Simulation summary

CsNa2PuI6 (R3, no. 146); HSE06 hybrid DFT; calculated E$_{g}$^dir: 2.89 eV
FeBa$_{2}$S$_{3}$ (Pnma, no. 62); HSE06 hybrid DFT; calculated E$_{g}$^dir: 2.46 eV
Ta$_{2}$AcTlO$_{7}$ (P4/mmm, no. 123); HSE06 hybrid DFT; calculated E$_{g}$^dir: 4.08 eV; calculated band gap with SOC: 3.73 eV; calculated smallest same-k valence-to-conduction gap with SOC: 3.98 eV
Rb3Ag2CeCl9 (P-3m1, no. 164); r2SCAN+rVV10; calculated E$_{g}$^dir: 0.18 eV
Li$_{2}$Sr$_{2}$AlP$_{3}$O$_{12}$ (P2$_{1}$/c, no. 14); HSE06 hybrid DFT; calculated E$_{g}$^dir: 7.42 eV; calculated band gap with SOC: 7.42 eV
K3ZnF6 (P2_1/c, no. 14); HSE06 hybrid DFT; calculated E$_{g}$^dir: 1.19 eV
CH$_{7}$CuN$_{9}$ (C2/c, no. 15); HSE06 hybrid DFT; calculated E$_{g}$^dir: 3.30 eV
Cu2In2TeS3 (C2); HSE06 hybrid DFT; calculated E$_{g}$^dir: 1.04 eV; calculated band gap with SOC: 0.99 eV; calculated smallest same-k valence-to-conduction gap with SOC: 0.99 eV
C$_{11}$H$_{11}$F$_{3}$N$_{2}$O$_{3}$S (P-1, no. 2); r2SCAN+rVV10; calculated E$_{g}$^dir: 4.04 eV
Hf$_{2}$Zn$_{2}$BaO$_{7}$ (I4/mmm, no. 139); HSE06 hybrid DFT; calculated E$_{g}$^dir: 5.10 eV; calculated band gap with SOC: 4.63 eV; calculated smallest same-k valence-to-conduction gap with SOC: 5.02 eV
RhScSr$_{2}$O$_{5}$ (Cmc2$_{1}$, no. 36); r2SCAN meta-GGA; calculated E$_{g}$^dir: 1.44 eV
C$_{12}$H$_{18}$CdN$_{10}$O$_{10}$P$_{2}$ (P-1, no. 2); HSE06 hybrid DFT; calculated E$_{g}$^dir: 4.31 eV; calculated band gap with SOC: 4.29 eV
NpCu$_{2}$Ba$_{2}$S$_{5}$ (C2/m, no. 12); HSE06 hybrid DFT; calculated E$_{g}$^dir: 1.84 eV
Ba$_{4}$PSe$_{2}$Cl (P2/m, no. 10); HSE06 hybrid DFT; calculated E$_{g}$^dir: 1.25 eV; calculated band gap with SOC: 1.22 eV
Mg2MnWO6 (P2_1/c, no. 14); HSE06 hybrid DFT; calculated E$_{g}$^dir: 2.93 eV; calculated band gap with SOC: 2.68 eV
RbLiHgSe2 (I-4m2); r2SCAN+rVV10; calculated E$_{g}$^dir: 1.12 eV; calculated band gap with SOC: 1.06 eV
Al2Se5 (C2/m); HSE06 hybrid DFT; calculated E$_{g}$^dir: 2.32 eV; calculated band gap with SOC: 2.03 eV
Cd$_{2}$CaK$_{2}$S$_{4}$ (C2/m, no. 12); HSE06 hybrid DFT; calculated E$_{g}$^dir: 2.71 eV; calculated band gap with SOC: 2.71 eV
Y$_{5}$O$_{4}$F$_{7}$ (C2, no. 5); HSE06 hybrid DFT; calculated E$_{g}$^dir: 7.06 eV; calculated band gap with SOC: 7.00 eV
C$_{7}$H$_{11}$N$_{3}$O$_{3}$ (P-1, no. 2); HSE06 hybrid DFT; calculated E$_{g}$^dir: 3.64 eV; calculated band gap with SOC: 3.64 eV
NaMn(SCN)3·3H2O (P-3); r2SCAN+rVV10; calculated E$_{g}$^dir: 2.95 eV
CuGdCsS$_{3}$ (Cmcm, no. 63); HSE06 hybrid DFT; calculated E$_{g}$^dir: 0.96 eV
YSrTlCl$_{6}$ (P-31c, no. 163); HSE06 hybrid DFT; calculated E$_{g}$^dir: 5.43 eV; calculated band gap with SOC: 5.05 eV; calculated smallest same-k valence-to-conduction gap with SOC: 5.05 eV
Ti$_{2}$Gd$_{2}$O$_{7}$ (Cmc2$_{1}$, no. 36); HSE06 hybrid DFT; calculated E$_{g}$^dir: 5.03 eV; vs observed: Ti2Gd2O7 (cubic pyrochlore, Fd-3m): band gap = 3.5 eV